Computed values

- Ta4TiVFe2 (P4/mmm): RPA@PBEsol (remark: doubtful: it includes the strain energy of another functional's geometry) formation energy -0.06 eV per atom